NbNiCuAl (space group F-43m); PBEsol (remark: without LO-TO splitting); highest Γ-point phonon frequency 289 cm-1
CrFePt2Pd2Cu2 (space group C222); PBEsol (remark: not the ground state); density of states within about 0.4 eV of the Fermi energy 0.750 states/eV per atom; spin polarisation of the electronic states near the Fermi level 20.18 %; isotropic shear modulus μ (Hill approximation) 85.46 GPa; aggregate Young's modulus Y (VRH) 225.3 GPa; highest Γ-point phonon frequency of the simulation cell 258.3 cm-1; highest spin magnetic moment among all atomic sites 3.175 μB
HgTlAlSeTe3 (space group P1); PBEsol; θ_D from elastic constants 157.0 K
Y3GaN (space group Pm-3m); PBEsol; intraband plasma frequency ω_p (isotropic average) 3.272 eV; direction-averaged ρλ 22.17 10⁻¹⁶ Ω m²; VRH Poisson's ratio 0.204; isotropic aggregate V_P 5.829 km s⁻¹; transverse sound velocity v_t of the polycrystalline aggregate 3.554 km s⁻¹; θ_D from elastic constants 425.9 K
BaSrNF (space group R3m); HSE06; E_f -1.85 eV per atom
CaZnSn (space group C2/m); PBEsol; bulk modulus B 51 GPa
Ta2Al3Sn (space group Fmmm); PET-MAD-S 1.6 (machine-learned potential); E_f 0.04 eV per atom
cubic BaFeO3 (space group Pm-3m), +1.2% biaxial strain in the (111) plane; r2SCAN; density of states within about 0.2 eV of the Fermi energy 0.120 states/eV per atom; spin polarisation of the electronic states near the Fermi level 86.62 %; highest spin magnetic moment among all atomic sites 3.428 μB; strain energy per atom 3.860 meV/atom; mean biaxial stress (tension positive) 4.127 GPa
CeFe2P2 (space group I4/mmm); r2SCAN; density of states within about 0.4 eV of the Fermi energy 1.017 states/eV per atom
YRuIr (space group Imma), (001) biaxial strain, ε_∥ = +3%, ε_⊥ = 0; PET-OMAD-S (machine-learned potential); lowest optical phonon frequency at Γ (imaginary shown as negative) -40.41 cm-1
NbWS4 (space group P2/m); r2SCAN+rVV10; volume 19.0 Å3/atom
PtNiAl2 (space group I-4m2); PBEsol; E_f -0.78 eV per atom
Ca5NbO6 (space group C2/m); HISS; volume 13.1 Å3/atom
La3CuAl3Ge2 (space group P-62m); PET-MAD-S 1.6 (machine-learned potential); isotropic shear modulus μ (Hill approximation) 25.97 GPa; aggregate Young's modulus Y (VRH) 68.96 GPa; C11 76.39 GPa; C12 52.78 GPa; C13 58.26 GPa; C33 133.7 GPa
Li4ZnN2 (space group R-3m); PBEsol; ε_s 9.8
CsCdSb (space group P4/nmm); r2SCAN; density of states within about 0.2 eV of the Fermi energy 0.081 states/eV per atom
GeSnS2 (space group C2/m); HSE06; E_f -0.23 eV per atom
MoSi2-type Au2Al, (110) in-plane biaxial strain of +3%; r2SCAN (remark: without LO-TO splitting); highest Γ-point phonon frequency 243 cm-1
Cd2Zn3O5 (space group R-3m), with the lattice vectors of Mg2Zn3O5; HSE06; calculated direct band gap 2.435 eV [expt.: Cd0.4Zn0.6O (alloy, wurtzite, P63mc): optical gap 2.95 eV (direct, electrodeposited polycrystalline film, optical transmission)]
rutile VO2 (space group P4_2/mnm); SevenNet-0 (machine-learned potential) (remark: doubtful: it relaxed to a cell whose proportions differ from the given one's by over 8%; without LO-TO splitting); highest Γ-point phonon frequency 670 cm-1 [expt.: VO2 (low-temperature phase, P21/c): highest zone-centre phonon 710 cm⁻¹ (infrared-active, E perpendicular to a_m, infrared spectroscopy)]
ST12 Ge; HSE06; calculated direct band gap 0.964 eV
NaLiSrSiO4 (space group I-4), (001) in-plane biaxial strain of -1%; LDA; orientationally averaged electronic relative permittivity ε_r,∞ 3.011; directionally averaged long-wavelength refractive index 1.735; birefringence n_∥ − n_⊥ relative to the optic axis 0.025
RuRh2Pt (space group P4/mmm); PBEsol; volume 13.8 Å3/atom
InAl5P6 (space group C222); PBEsol; volume 21.2 Å3/atom